Simulation summary

a learned potential, harmonic, on a structure that the potential relaxed and DFT didn't predicts that monoclinic LiH3SO5 (Cc) has a minimum optical mode frequency at Γ from a machine-learning force field (MLFF, imaginary modes negative) of 28 1/cm, a MLIP highest zone-center phonon frequency without the non-analytical correction of 3104 1/cm, a lowest phonon frequency at cell-doubling wavevectors from a machine-learning potential (negative if imaginary) of 21 1/cm, a MLIP minimum phonon frequency ω_min (negative if imaginary, otherwise 0) of 0 1/cm, an upper limit of the phonon spectrum predicted by an ML potential of 3119 1/cm and an average phonon frequency from a machine-learning interatomic potential of 866 1/cm.

a learned potential, harmonic, on a structure that the potential relaxed and DFT didn't predicts that SrCaPb (Pnma) (element: Sr) has a minimum optical mode frequency at Γ from a machine-learning force field (MLFF, imaginary modes negative) of 40 1/cm, a MLIP highest zone-center phonon frequency without the non-analytical correction of 190 1/cm, a lowest phonon frequency at cell-doubling wavevectors from a machine-learning potential (negative if imaginary) of 18 1/cm and an upper limit of the phonon spectrum predicted by an ML potential of 190 1/cm.

a learned potential, harmonic, on a structure that the potential relaxed and DFT didn't gives hexagonal TlPbLaBr6 (P-6) a minimum optical mode frequency at Γ from a machine-learning force field (MLFF, imaginary modes negative) of -21 1/cm, a MLIP highest zone-center phonon frequency without the non-analytical correction of 164 1/cm, a lowest phonon frequency at cell-doubling wavevectors from a machine-learning potential (negative if imaginary) of -18 1/cm, a MLIP minimum phonon frequency ω_min (negative if imaginary, otherwise 0) of -21 1/cm and an upper limit of the phonon spectrum predicted by an ML potential of 186 1/cm.

a learned potential, harmonic, on a structure that the potential relaxed and DFT didn't predicts that monoclinic NaMgBeF5 (C2/c) (element: Na) has a minimum optical mode frequency at Γ from a machine-learning force field (MLFF, imaginary modes negative) of -17 1/cm, a MLIP highest zone-center phonon frequency without the non-analytical correction of 861 1/cm, a lowest phonon frequency at cell-doubling wavevectors from a machine-learning potential (negative if imaginary) of -34 1/cm, a MLIP minimum phonon frequency ω_min (negative if imaginary, otherwise 0) of -34 1/cm and an upper limit of the phonon spectrum predicted by an ML potential of 928 1/cm.

a learned potential, harmonic, on a structure that the potential relaxed and DFT didn't predicts that tetragonal Zr2WGe2 (P4/mbm) (element: Ge) has a minimum optical mode frequency at Γ from a machine-learning force field (MLFF, imaginary modes negative) of 88 1/cm, a MLIP highest zone-center phonon frequency without the non-analytical correction of 301 1/cm, a lowest phonon frequency at cell-doubling wavevectors from a machine-learning potential (negative if imaginary) of 69 1/cm, a MLIP minimum phonon frequency ω_min (negative if imaginary, otherwise 0) of 0 1/cm, an upper limit of the phonon spectrum predicted by an ML potential of 309 1/cm and an average phonon frequency from a machine-learning interatomic potential of 184 1/cm.

a learned potential, harmonic, on a structure that the potential relaxed and DFT didn't predicts that ullmannite-type PdSbS has a minimum optical mode frequency at Γ from a machine-learning force field (MLFF, imaginary modes negative) of 81 1/cm, a MLIP highest zone-center phonon frequency without the non-analytical correction of 289 1/cm, a lowest phonon frequency at cell-doubling wavevectors from a machine-learning potential (negative if imaginary) of 52 1/cm, a MLIP minimum phonon frequency ω_min (negative if imaginary, otherwise 0) of 0 1/cm, an upper limit of the phonon spectrum predicted by an ML potential of 297 1/cm and an average phonon frequency from a machine-learning interatomic potential of 174 1/cm.

a learned potential, harmonic, on a structure that the potential relaxed and DFT didn't gives hexagonal Zr6MoSb2 (P-62m) a minimum optical mode frequency at Γ from a machine-learning force field (MLFF, imaginary modes negative) of 86 1/cm, a MLIP highest zone-center phonon frequency without the non-analytical correction of 209 1/cm, a lowest phonon frequency at cell-doubling wavevectors from a machine-learning potential (negative if imaginary) of 54 1/cm, a MLIP minimum phonon frequency ω_min (negative if imaginary, otherwise 0) of 0 1/cm, an upper limit of the phonon spectrum predicted by an ML potential of 252 1/cm and an average phonon frequency from a machine-learning interatomic potential of 145 1/cm.

PET-MAD, harmonic (on a structure that the potential relaxed and DFT didn't) gives tetragonal NaMgIn2 (P4/nmm) a minimum optical mode frequency at Γ from a machine-learning force field (MLFF, imaginary modes negative) of 29 1/cm, a MLIP highest zone-center phonon frequency without the non-analytical correction of 223 1/cm, a lowest phonon frequency at cell-doubling wavevectors from a machine-learning potential (negative if imaginary) of 16 1/cm, a MLIP minimum phonon frequency ω_min (negative if imaginary, otherwise 0) of 0 1/cm, an upper limit of the phonon spectrum predicted by an ML potential of 233 1/cm and an average phonon frequency from a machine-learning interatomic potential of 115 1/cm.

a learned potential, harmonic, on a structure that the potential relaxed and DFT didn't gives monoclinic K2NbO4H (Cm) a minimum optical mode frequency at Γ from a machine-learning force field (MLFF, imaginary modes negative) of -178 1/cm, a MLIP highest zone-center phonon frequency without the non-analytical correction of 3878 1/cm, a lowest phonon frequency at cell-doubling wavevectors from a machine-learning potential (negative if imaginary) of -177 1/cm, a MLIP minimum phonon frequency ω_min (negative if imaginary, otherwise 0) of -178 1/cm and an upper limit of the phonon spectrum predicted by an ML potential of 3879 1/cm.

a learned potential, harmonic, on a structure that the potential relaxed and DFT didn't gives cubic AuSn2 (Pa-3) a minimum optical mode frequency at Γ from a machine-learning force field (MLFF, imaginary modes negative) of 33 1/cm, a MLIP highest zone-center phonon frequency without the non-analytical correction of 161 1/cm, a lowest phonon frequency at cell-doubling wavevectors from a machine-learning potential (negative if imaginary) of 19 1/cm, a MLIP minimum phonon frequency ω_min (negative if imaginary, otherwise 0) of -7 1/cm and an upper limit of the phonon spectrum predicted by an ML potential of 161 1/cm.

a learned potential, harmonic, on a structure that the potential relaxed and DFT didn't gives monoclinic KNa5B6O12 (C2) (element: Na) a minimum optical mode frequency at Γ from a machine-learning force field (MLFF, imaginary modes negative) of 25 1/cm, a MLIP highest zone-center phonon frequency without the non-analytical correction of 1591 1/cm, a lowest phonon frequency at cell-doubling wavevectors from a machine-learning potential (negative if imaginary) of 52 1/cm, a MLIP minimum phonon frequency ω_min (negative if imaginary, otherwise 0) of 0 1/cm, an upper limit of the phonon spectrum predicted by an ML potential of 1594 1/cm and an average phonon frequency from a machine-learning interatomic potential of 527 1/cm.

PET-MAD, harmonic (on a structure that the potential relaxed and DFT didn't) predicts that Ti2InC MAX phase (element: In) has a minimum optical mode frequency at Γ from a machine-learning force field (MLFF, imaginary modes negative) of 70 1/cm, a MLIP highest zone-center phonon frequency without the non-analytical correction of 616 1/cm, a lowest phonon frequency at cell-doubling wavevectors from a machine-learning potential (negative if imaginary) of 44 1/cm, a MLIP minimum phonon frequency ω_min (negative if imaginary, otherwise 0) of 0 1/cm, an upper limit of the phonon spectrum predicted by an ML potential of 636 1/cm and an average phonon frequency from a machine-learning interatomic potential of 303 1/cm.

a learned potential, harmonic, on a structure that the potential relaxed and DFT didn't gives trigonal Cs2NaIrI6 (P-3m1) (element: Cs) a minimum optical mode frequency at Γ from a machine-learning force field (MLFF, imaginary modes negative) of 31 1/cm, a MLIP highest zone-center phonon frequency without the non-analytical correction of 203 1/cm, a lowest phonon frequency at cell-doubling wavevectors from a machine-learning potential (negative if imaginary) of 10 1/cm, a MLIP minimum phonon frequency ω_min (negative if imaginary, otherwise 0) of 0 1/cm, an upper limit of the phonon spectrum predicted by an ML potential of 212 1/cm and an average phonon frequency from a machine-learning interatomic potential of 89 1/cm.

a learned potential, harmonic, on a structure that the potential relaxed and DFT didn't predicts that orthorhombic LaY3I2Cl2O12 (P21212) (element: I) has a minimum optical mode frequency at Γ from a machine-learning force field (MLFF, imaginary modes negative) of 45 1/cm, a MLIP highest zone-center phonon frequency without the non-analytical correction of 784 1/cm, a lowest phonon frequency at cell-doubling wavevectors from a machine-learning potential (negative if imaginary) of 27 1/cm, a MLIP minimum phonon frequency ω_min (negative if imaginary, otherwise 0) of 0 1/cm, an upper limit of the phonon spectrum predicted by an ML potential of 825 1/cm and an average phonon frequency from a machine-learning interatomic potential of 359 1/cm.

PET-MAD, harmonic (on a structure that the potential relaxed and DFT didn't) gives monoclinic Mg2TaN3 (C2/m) a minimum optical mode frequency at Γ from a machine-learning force field (MLFF, imaginary modes negative) of 38 1/cm, a MLIP highest zone-center phonon frequency without the non-analytical correction of 753 1/cm, a lowest phonon frequency at cell-doubling wavevectors from a machine-learning potential (negative if imaginary) of -27 1/cm, a MLIP minimum phonon frequency ω_min (negative if imaginary, otherwise 0) of -27 1/cm and an upper limit of the phonon spectrum predicted by an ML potential of 790 1/cm.

PET-MAD, harmonic (on a structure that the potential relaxed and DFT didn't) predicts that monoclinic SrHgSeS (Cm) (element: Sr) has a minimum optical mode frequency at Γ from a machine-learning force field (MLFF, imaginary modes negative) of 56 1/cm, a MLIP highest zone-center phonon frequency without the non-analytical correction of 354 1/cm, a lowest phonon frequency at cell-doubling wavevectors from a machine-learning potential (negative if imaginary) of 17 1/cm, a MLIP minimum phonon frequency ω_min (negative if imaginary, otherwise 0) of 0 1/cm, an upper limit of the phonon spectrum predicted by an ML potential of 383 1/cm and an average phonon frequency from a machine-learning interatomic potential of 132 1/cm.

PET-MAD, harmonic (on a structure that the potential relaxed and DFT didn't) predicts that BaCdTlH (P4/nmm) has a minimum optical mode frequency at Γ from a machine-learning force field (MLFF, imaginary modes negative) of 29 1/cm, a MLIP highest zone-center phonon frequency without the non-analytical correction of 663 1/cm, a lowest phonon frequency at cell-doubling wavevectors from a machine-learning potential (negative if imaginary) of 20 1/cm, a MLIP minimum phonon frequency ω_min (negative if imaginary, otherwise 0) of 0 1/cm, an upper limit of the phonon spectrum predicted by an ML potential of 748 1/cm and an average phonon frequency from a machine-learning interatomic potential of 215 1/cm.

a learned potential, harmonic, on a structure that the potential relaxed and DFT didn't predicts that orthorhombic Cs2SiSb2 (Ibam) has a minimum optical mode frequency at Γ from a machine-learning force field (MLFF, imaginary modes negative) of 40 1/cm, a MLIP highest zone-center phonon frequency without the non-analytical correction of 366 1/cm, a lowest phonon frequency at cell-doubling wavevectors from a machine-learning potential (negative if imaginary) of 9 1/cm, a MLIP minimum phonon frequency ω_min (negative if imaginary, otherwise 0) of 0 1/cm, an upper limit of the phonon spectrum predicted by an ML potential of 368 1/cm and an average phonon frequency from a machine-learning interatomic potential of 119 1/cm.

a learned potential, harmonic, on a structure that the potential relaxed and DFT didn't predicts that trigonal Ca4Ge3Si2O14 (P321) has a minimum optical mode frequency at Γ from a machine-learning force field (MLFF, imaginary modes negative) of 51 1/cm, a MLIP highest zone-center phonon frequency without the non-analytical correction of 1029 1/cm, a lowest phonon frequency at cell-doubling wavevectors from a machine-learning potential (negative if imaginary) of 30 1/cm, a MLIP minimum phonon frequency ω_min (negative if imaginary, otherwise 0) of 0 1/cm, an upper limit of the phonon spectrum predicted by an ML potential of 1087 1/cm and an average phonon frequency from a machine-learning interatomic potential of 424 1/cm.

PET-OMAD, harmonic (on a structure that the potential relaxed and DFT didn't) gives LiAgTe (P4/nmm) (element: Ag) a minimum optical mode frequency at Γ from a machine-learning force field (MLFF, imaginary modes negative) of -26 1/cm, a MLIP highest zone-center phonon frequency without the non-analytical correction of 306 1/cm, a lowest phonon frequency at cell-doubling wavevectors from a machine-learning potential (negative if imaginary) of -28 1/cm, a MLIP minimum phonon frequency ω_min (negative if imaginary, otherwise 0) of -28 1/cm and an upper limit of the phonon spectrum predicted by an ML potential of 339 1/cm.

PET-OMat, harmonic (on a structure that the potential relaxed and DFT didn't) gives VTc2Sb (Fm-3m) (element: Sb) a minimum optical mode frequency at Γ from a machine-learning force field (MLFF, imaginary modes negative) of 108 1/cm, a MLIP highest zone-center phonon frequency without the non-analytical correction of 222 1/cm, a lowest phonon frequency at cell-doubling wavevectors from a machine-learning potential (negative if imaginary) of 98 1/cm, a MLIP minimum phonon frequency ω_min (negative if imaginary, otherwise 0) of 0 1/cm, an upper limit of the phonon spectrum predicted by an ML potential of 253 1/cm and an average phonon frequency from a machine-learning interatomic potential of 160 1/cm.

a learned potential, harmonic, on a structure that the potential relaxed and DFT didn't predicts that tetragonal MgV2SO9 (P4/nmm) has a minimum optical mode frequency at Γ from a machine-learning force field (MLFF, imaginary modes negative) of -95 1/cm, a MLIP highest zone-center phonon frequency without the non-analytical correction of 1237 1/cm, a lowest phonon frequency at cell-doubling wavevectors from a machine-learning potential (negative if imaginary) of -175 1/cm, a MLIP minimum phonon frequency ω_min (negative if imaginary, otherwise 0) of -175 1/cm and an upper limit of the phonon spectrum predicted by an ML potential of 1260 1/cm.

a learned potential, harmonic, on a structure that the potential relaxed and DFT didn't gives CuBe2InTe4 (I-4) a minimum optical mode frequency at Γ from a machine-learning force field (MLFF, imaginary modes negative) of 61 1/cm, a MLIP highest zone-center phonon frequency without the non-analytical correction of 493 1/cm, a lowest phonon frequency at cell-doubling wavevectors from a machine-learning potential (negative if imaginary) of 47 1/cm, a MLIP minimum phonon frequency ω_min (negative if imaginary, otherwise 0) of 0 1/cm, an upper limit of the phonon spectrum predicted by an ML potential of 499 1/cm and an average phonon frequency from a machine-learning interatomic potential of 201 1/cm.

PET-MAD, harmonic (on a structure that the potential relaxed and DFT didn't) predicts that monoclinic AlSbI5 (C2/m) (element: Sb) has a minimum optical mode frequency at Γ from a machine-learning force field (MLFF, imaginary modes negative) of -26 1/cm, a MLIP highest zone-center phonon frequency without the non-analytical correction of 400 1/cm, a lowest phonon frequency at cell-doubling wavevectors from a machine-learning potential (negative if imaginary) of -35 1/cm, a MLIP minimum phonon frequency ω_min (negative if imaginary, otherwise 0) of -35 1/cm and an upper limit of the phonon spectrum predicted by an ML potential of 416 1/cm.

a learned potential, harmonic, on a structure that the potential relaxed and DFT didn't predicts that tetragonal CsNb2O5H (I41md) has a minimum optical mode frequency at Γ from a machine-learning force field (MLFF, imaginary modes negative) of 42 1/cm, a MLIP highest zone-center phonon frequency without the non-analytical correction of 1465 1/cm, a lowest phonon frequency at cell-doubling wavevectors from a machine-learning potential (negative if imaginary) of 34 1/cm, a MLIP minimum phonon frequency ω_min (negative if imaginary, otherwise 0) of 0 1/cm, an upper limit of the phonon spectrum predicted by an ML potential of 1545 1/cm and an average phonon frequency from a machine-learning interatomic potential of 415 1/cm.

a learned potential, harmonic, on a structure that the potential relaxed and DFT didn't gives cubic GdTi3H8 (Pm-3m) (element: H) a minimum optical mode frequency at Γ from a machine-learning force field (MLFF, imaginary modes negative) of 166 1/cm, a MLIP highest zone-center phonon frequency without the non-analytical correction of 1295 1/cm, a lowest phonon frequency at cell-doubling wavevectors from a machine-learning potential (negative if imaginary) of 100 1/cm, a MLIP minimum phonon frequency ω_min (negative if imaginary, otherwise 0) of 0 1/cm, an upper limit of the phonon spectrum predicted by an ML potential of 1310 1/cm and an average phonon frequency from a machine-learning interatomic potential of 857 1/cm.

a learned potential, harmonic, on a structure that the potential relaxed and DFT didn't gives monoclinic niobium oxyphosphate (NbPO5) (P21/m) a minimum optical mode frequency at Γ from a machine-learning force field (MLFF, imaginary modes negative) of -191 1/cm, a MLIP highest zone-center phonon frequency without the non-analytical correction of 1287 1/cm, a lowest phonon frequency at cell-doubling wavevectors from a machine-learning potential (negative if imaginary) of -191 1/cm, a MLIP minimum phonon frequency ω_min (negative if imaginary, otherwise 0) of -191 1/cm and an upper limit of the phonon spectrum predicted by an ML potential of 1318 1/cm.

a learned potential, harmonic, on a structure that the potential relaxed and DFT didn't gives La2CBr (P63/mmc) a minimum optical mode frequency at Γ from a machine-learning force field (MLFF, imaginary modes negative) of 44 1/cm, a MLIP highest zone-center phonon frequency without the non-analytical correction of 363 1/cm, a lowest phonon frequency at cell-doubling wavevectors from a machine-learning potential (negative if imaginary) of 28 1/cm, a MLIP minimum phonon frequency ω_min (negative if imaginary, otherwise 0) of 0 1/cm, an upper limit of the phonon spectrum predicted by an ML potential of 402 1/cm and an average phonon frequency from a machine-learning interatomic potential of 171 1/cm.

a learned potential, harmonic, on a structure that the potential relaxed and DFT didn't gives cubic Ta3Co3Sb4 (I-43d) (element: Sb) a minimum optical mode frequency at Γ from a machine-learning force field (MLFF, imaginary modes negative) of 65 1/cm, a MLIP highest zone-center phonon frequency without the non-analytical correction of 333 1/cm, a lowest phonon frequency at cell-doubling wavevectors from a machine-learning potential (negative if imaginary) of 47 1/cm, a MLIP minimum phonon frequency ω_min (negative if imaginary, otherwise 0) of 0 1/cm, an upper limit of the phonon spectrum predicted by an ML potential of 335 1/cm and an average phonon frequency from a machine-learning interatomic potential of 162 1/cm.

a learned potential, harmonic, on a structure that the potential relaxed and DFT didn't predicts that orthorhombic Co2NiBe3 (Cmcm) (element: Ni) has a minimum optical mode frequency at Γ from a machine-learning force field (MLFF, imaginary modes negative) of 148 1/cm, a MLIP highest zone-center phonon frequency without the non-analytical correction of 518 1/cm, a lowest phonon frequency at cell-doubling wavevectors from a machine-learning potential (negative if imaginary) of 103 1/cm, a MLIP minimum phonon frequency ω_min (negative if imaginary, otherwise 0) of 0 1/cm, an upper limit of the phonon spectrum predicted by an ML potential of 522 1/cm and an average phonon frequency from a machine-learning interatomic potential of 356 1/cm.

a learned potential, harmonic, on a structure that the potential relaxed and DFT didn't gives tetragonal Lu2GaPb5 (P4/mmm) (element: Lu) a minimum optical mode frequency at Γ from a machine-learning force field (MLFF, imaginary modes negative) of 28 1/cm, a MLIP highest zone-center phonon frequency without the non-analytical correction of 108 1/cm, a lowest phonon frequency at cell-doubling wavevectors from a machine-learning potential (negative if imaginary) of -25 1/cm, a MLIP minimum phonon frequency ω_min (negative if imaginary, otherwise 0) of -25 1/cm and an upper limit of the phonon spectrum predicted by an ML potential of 115 1/cm.

a learned potential, harmonic, on a structure that the potential relaxed and DFT didn't predicts that BiGaO3 (Pmc21) has a minimum optical mode frequency at Γ from a machine-learning force field (MLFF, imaginary modes negative) of 31 1/cm, a MLIP highest zone-center phonon frequency without the non-analytical correction of 719 1/cm, a lowest phonon frequency at cell-doubling wavevectors from a machine-learning potential (negative if imaginary) of 18 1/cm, a MLIP minimum phonon frequency ω_min (negative if imaginary, otherwise 0) of 0 1/cm, an upper limit of the phonon spectrum predicted by an ML potential of 755 1/cm and an average phonon frequency from a machine-learning interatomic potential of 326 1/cm.